Simulation summary

r2SCAN-D4//PBE0-D3(BJ) predicts that the gas-phase reaction W(NtBu)2(OiPr)2 → W(NtBu)2(OH)(OiPr) + propene (remark: not checked against measurements) has a one-step activation enthalpy at 298 K of 225.7 kJ mol⁻¹.
HSE06 on r2SCAN geometries gives a Zn atom (bonded to 4 O; 2.49 Å from the defect) at interstitial H (charge -1; as H on metal; nearest metals Ga at 1.9 Å, In at 2.0 Å, Zn at 2.5 Å, In at 3.0 Å and In at 3.1 Å) in amorphous In-Ga-Zn oxide (In:Ga:Zn = 2:1:1) (remark: such values missed their lab check; a learned potential made the glass; usually not the lowest form at this charge) a ⁶⁷Zn NMR quadrupolar coupling parameter C_Q of 31.3 MHz.
vdW-DF2 predicts that Si(OEt)4 adsorbed on Ir(111), with a quarter layer of O in fcc hollows (2×2) (coverage 0.98 per nm², reacted: split into SiC6H15O3 (on Ir and O) and C2H5O (on Ir), 1 Si-O bond opened) (remark: not checked against measurements; other products may be lower) has an E_ads for reactive adsorption from the gas phase (negative if exothermic) of -0.72 eV.
HSE06 (relaxed in HSE06) gives a single N-for-O substitution in an amorphous oxide with cation composition In:Ga:Zn = 1:2:1 (on a threefold-coordinated O site with Ga neighbors at 1.82, 1.85 and 2.09 Å in the pristine host) (remark: a learned potential made the glass; not checked against measurements, and a related check on crystals missed; the RPA puts such levels lower in energy; one site in one model; includes a lasting rearrangement of the glass) a trap depth E_c − E_t (-/+) of 0.58 eV.
TASK gives an O vacancy decorated with NH near the interface of amorphous HfO2 on amorphous In2O3 (z = 1.3 Å into amorphous In2O3, with z = 0 at interface 1) (remark: one site in one model; a metastable level in HSE06; the glass itself may hold the carrier; the passivant doesn't stay bonded at the defect; a nearby site is lower; a lower state of another sort isn't counted; includes a wider rearrangement of the stack; its depth differs with its charge; the same calculation in HSE06 missed its lab check) an ε(+4/+3) − E_VBM, a-In2O3 of 1.18 eV and an ε(+3/+2) − E_VBM, a-In2O3 of 0.86 eV.
r2SCAN+rVV10 predicts that polar orthorhombic (Pca21) HfO2 with Ce on 6.25% of the cation sites ((111) film at -2% biaxial strain, one quasi-random Hf30Ce2O64 cell, uniform polarization reversal with oxygen crossing the cation planes, through Pbcm) (remark: this method missed its lab check; real films switch at far lower fields) has an ideal coercive field from the steepest point of the switching energy profile, forward of 18.2 MV/cm and an intrinsic coercive field from the maximum slope of the switching path, backward of 17.1 MV/cm.
r2SCAN ΔSCF on r2SCAN+rVV10 geometries predicts that an F atom (in F4S, which has no bond to the surface; bonded to S; F-S 1.69 Å; one of 2 alike) of reacted SF6 (split into F4S (with no bond to the surface) and 2 × F (on Si)) on dimerized (100) surface of Si0.5Ge0.5 with (2×1) periodicity and one hydrogen atom adsorbed on each dimer atom (adsorbate coverage of 0.82 per nm²) (remark: not checked against measurements; one random arrangement of the alloy; other products may be lower) has a F 1s initial-state shift vs. S-bound F in SF6(g) of -1.76 eV.
RPBE//rev-vdW-DF2 predicts that the reaction Ru(tmm)(CO)2* → Ru(CO)2* + tmm* on Ru(10-15) (tmm: trimethylenemethane) (remark: the saddle is mainly another motion than the bond's breaking) has an activation energy from the adsorbed reactant of 0.27 eV.
HSE06 predicts that In adatom on free-standing monolayer 2H-WSe2 (remark: such sites, shapes and spins missed their lab check) has a net spin magnetic moment (q = +1) of 0.0 Bohr magnetons, a distance from In to the nearest Se atom, charge state q = +1 of 3.08 Å, a height of the In atom above the outermost atomic plane (q = +1) of 2.40 Å, a Bader net charge on indium in charge state +1 of 0.75 e, a net spin magnetic moment (q = 0) of 1 Bohr magnetons and a distance from In to the nearest Se atom, charge state q = 0 of 3.02 Å.
scalar-relativistic r2SCAN gives the isolated neutral Br–Ta diatomic system (energetically most favorable electronic state identified) an energy difference ΔE between the second-lowest and lowest electronic configurations found at a separation of 1.3 Å of 0.77 eV, an energy difference ΔE between the second-lowest and lowest electronic configurations found at a separation of 1.4 Å of 0.75 eV, an energy difference ΔE between the second-lowest and lowest electronic configurations found at a separation of 1.5 Å of 0.75 eV, an energy difference ΔE between the second-lowest and lowest electronic configurations found at a separation of 1.6 Å of 0.76 eV, an energy difference ΔE between the second-lowest and lowest electronic configurations found at a separation of 1.8 Å of 0.26 eV and an energy difference ΔE between the second-lowest and lowest electronic configurations found at a separation of 2 Å of 0.02 eV.
HISS predicts that (N2)_i in a-InZnO (In:Zn = 1:3) (relative to gas-phase N2 with the Fermi level at the bottom of the conduction band, in the configuration beside a void that for defect charge 0 is molecular N2, one nitrogen atom bonded to no metal and the other to zinc at 2.26 Å) (remark: a learned potential made the glass; not checked against measurements; without dispersion; one site in one model; includes a lasting rearrangement of the glass) has a defect formation energy E^f[X^q] for q = 0 of 2.16 eV.
r2SCAN+rVV10//rev-vdW-DF2 gives SiI3 adsorbed on Sc/Si-terminated ScSi(010) (axes c < a < b) (remark: the same calculation in rev-vdW-DF2 missed its lab check; the program warned about an electronic state; some starts fell apart, so it may be short-lived) a formation energy relative to HI(g), SiH4(g) and H2(g) of -5.09 eV.
B3LYP-D4/C-PCM predicts that the first transition state in the aqueous cleavage of the Sn-N bond of Sn(OH)3-NHSn(OH)3 (a cluster model of the oxidised surface of a nitride of Sn) by H3PO4 (3 further explicit waters, etchant at 1 mol/L, a path on which the metal first binds the new group; at this point: Sn-O forms) has a distance between the central Sn and the leaving N of 2.129 Å, an absolute value of the imaginary frequency of 61 1/cm, a r(Sn–O, forming) of 2.713 Å and an angle of the bond being formed to the leaving-group bond of 74 °.
rev-vdW-DF2 gives adsorbed MoHOCl2 on Mo(110) (remark: this method missed its lab check; a pose with a barely broken bond is lower; some starts fell apart, so it may be short-lived) an energy of formation from Mo(s), HCl(g), H2O(g) and H2(g) of -4.58 eV.
r2SCAN-D4//PBE0-D3(BJ) gives the gas-phase reaction TaF5(thf) → TaF5 + THF (thf: tetrahydrofuran) (remark: not checked against measurements) a ΔH_diss(298 K) of the bond of 117.5 kJ mol⁻¹.
ωB97M-V//ωB97X-D3(BJ) predicts that the reaction TaCl5(PH3)(g) + e⁻ → TaCl5⁺(g) + PH3(g) + 2e⁻ (remark: not checked against measurements) has a thermodynamic threshold energy at 0 K of 10.89 eV.
ωB97M-V//ωB97X-D3(BJ) predicts that the gas-phase dissociation InH(NEtMe)⁺ → InH⁺ + NEtMe (remark: not checked against measurements) has a D(0 K) of 2.85 eV.
transition-state theory on rev-vdW-DF2//r2SCAN+rVV10 gives p-toluidine adsorbed on bare Cu(111) (0.88 nm² cell, gas at 10 Pa) (remark: this method missed its lab check on desorption) a log10(equilibrium coverage) of the molecularly adsorbed species at 250 °C, as a fraction of sites and with reactions neglected of -5.0.
r2SCAN-D4//ωB97X-D3(BJ) predicts that the gas-phase ion-pair formation e⁻ + GeH2(GeH3) → GeH2⁻ + GeH3⁺ + e⁻ (remark: not checked against measurements) has a thermodynamic threshold energy at 0 K of 8.93 eV.
BEEF-vdW on rescaled rev-vdW-DF2 geometries predicts that inward diffusion of O at the Co/Si-terminated CoSi(100) surface (1.3 O atoms/nm², from its most stable site up to 2.15 Å deep to that 2.15 to 4.3 Å deep) (remark: not checked against measurements; a lower route may have been missed) has an overall energy barrier without zero-point correction of 1.43 eV.
ωB97X-D3(BJ) gives gaseous SiCl3(NHMe) (name: trichloro(methylamino)silane) a zero-point energy of 1.657 eV.
B2GP-PLYP-D3(BJ)//ωB97X-D3(BJ) predicts that the gas-phase dissociative ionization e⁻ + Al(EtCp)Me2 → AlMe2 + EtCp⁺ + 2 e⁻ (remark: not checked against measurements; a ground state's spin is unsure) has a thermodynamic threshold energy at 0 K of 11.16 eV.
DD-r2SCAN predicts that a manganese dopant on a zinc site (Mn_Zn) in wurtzite ZnO (P63mc) (ground-state structure at each charge state q) (remark: not checked against measurements) has a trap level E_t − E_v (+/2+) of 0.37 eV, a pressure coefficient of ε(+2/+1) − E_V of -17 meV/GPa and a pressure coefficient of E_C − ε(+2/+1) of 33 meV/GPa.
r2SCAN+rVV10 gives the polar Pca2₁ phase of HfO2 with 3.12 cat.% Lu and 3.12 cat.% Nb (unstressed, a single quasi-random Hf30LuNbO64 supercell, uniform P reversal in which polar and spacer layers trade places) (remark: not checked against measurements) an E_reversed − E_initial (dopants fixed in place) of 0.3 meV per formula unit and a half of the polarisation reversal 2P_s along the c-axis of 53.9 μC cm⁻².
r2SCAN+rVV10 gives Lu/Ta co-substituted ZrO2 (monoclinic, P21/c) with cation fractions of 6.25% and 6.25%, respectively (no applied stress, one SQS realization with cell contents Zr28Lu2Ta2O64) an average Born effective charge of Lu of 3.89 e, an average Born effective charge of Zr of 5.31 e, an average Born effective charge of Ta of 6.32 e and an average Born effective charge of O of -2.64 e.
HSE06-D3//r2SCAN+rVV10 gives AlMe2Cl adsorbed on α-cristobalite SiO2(101) with 4.9 Cl per nm² (coverage 0.61 per nm², reacted: split into AlCH3Cl2 (with Cl from the surface, on Cl) and CH3 (on Si), 1 Al-C bond opened) (remark: not checked against measurements; counts from the monomer, though the vapour can be largely dimers; other products may be lower) an E_ads for reactive adsorption from the gas phase (negative if exothermic) of -1.40 eV.
ωB97M-V//PBE0-D3(BJ) predicts that gaseous PtCl2(cod) (cod: 1,5-cyclooctadiene) has an electronic ground-state spin multiplicity of 1.
PBEsol on r2SCAN geometries gives an extra Ca atom in organosilicate glass (SiCOH) with one methyl group to each Si (defect charge +2, E_F at mid-gap, mean over cells (lowest-energy site in each)) (remark: not checked against measurements; the glass is a bond-switching model) a solution energy relative to bulk Ca of -0.67 eV and an E_sol vs. isolated Ca atom of -2.78 eV.
CCSD(T)//ωB97X-D3(BJ) predicts that the gas-phase formation of SiHBr3 and AlH2Br from SiBr4 and AlH3 via ligand exchange (remark: not checked against measurements; its basis overbinds saddles with such heavy atoms, so the barrier is probably too low) has a singlet TS enthalpy at 298 K with respect to the isolated reactants (step 1 of 2) of 4.5 kJ mol⁻¹.
B3LYP-D4/C-PCM gives the second intermediate in the aqueous cleavage of the Si-N bond of Si(CH3)2(NH2)-NHSiH3 (a cluster model of SiCN) by HF with H3O⁺ (3 further explicit waters, etchant at 1 mol/L, its parts already together, associative path; at this point: adduct) a distance between the central Si and the leaving N of 2.050 Å, a length of the new Si-F bond of 1.668 Å and a new bond–leaving group bond angle of 84 °.
r2SCAN+rVV10 predicts that a titanium dopant on a zinc site (Ti_Zn) in zincblende ZnTe has a Q_Bader(Ti), q = +2 of 1.53 e, a Q_Bader(Ti), q = +1 of 1.44 e, a Q_Bader(Ti), q = 0 of 1.24 e and a Q_Bader(Ti), q = -1 of 1.04 e.
DD-PBE0 gives O_i in a-InGaZnO4 (quench rate 270 K/ps) (site relaxing to an O–O peroxide dimer in the 0 charge state, with neighbors Ga at 1.95 Å and Zn at 2.02 Å on one end, Zn at 1.95 Å and In at 2.15 Å on the other) (remark: a learned potential made the glass; not checked against measurements, and a related check on crystals missed; a single hole may be bound too weakly; one site in one model) an effective correlation energy U of -0.75 eV.